Computed values

compound	space group	functional	formation energy [eV per atom]
Cu₂MgTcO₄	C2/c	r2SCAN meta-GGA	-1.57